{"compound": "anticotunnite Na2S", "system": "(010) surface, film thickness 10.8 Å", "method": "DFT (LDA)", "remark": "doubtful: it includes the strain energy of another functional's geometry", "surface energy γ [J/m^2]": 0.56}
{"compound": "In2PSb", "space_group": "P3m1", "system": "(11-20) surface, film thickness 6.6 Å", "method": "RPBE", "E_vac − E_CBM [eV]": 4.04}
{"compound": "RuNiSi2 (ruthenium nickel silicide)", "space_group": "P2_1", "system": "(100) surface, film thickness 9.1 Å", "method": "optB88-vdW", "remark": "doubtful: it includes the strain energy of another functional's geometry", "surface energy γ [J/m^2]": 2.57}
{"compound": "Li3PS4", "space_group": "I-42m", "method": "PET-MAD-S 1.6 (machine-learned potential)", "volume [Å^3/atom]": 19.5}
{"compound": "hexagonal InGaO3", "space_group": "P63/mmc", "system": "neutral In-on-Ga antisite, 30-atom cell", "method": "DFT-PBEsol", "average nearest-neighbor outward relaxation at the defect site [Å]": 0.134, "maximum atomic displacement in the host lattice [Å]": 0.148}
{"compound": "WC-type ZrTe", "method": "PET-MAD-S 1.6 (machine-learned potential)", "K_0 [GPa]": 91}
{"compound": "intermetallic AgAl6", "space_group": "C2/m", "system": "(100) surface, film thickness 13.0 Å", "method": "DFT-PBEsol", "mean distance to the closest neighbouring atom [Å]": 2.747, "height difference between the highest and lowest nuclei in the film [Å]": 12.23, "shortest interatomic contact [Å]": 2.695}
{"compound": "LiF (lithium fluoride)", "space_group": "Fm-3m", "method": "DFT-PBEsol", "a-axis lattice constant [Å]": 4.002, "experiment": "a = 4 Å"}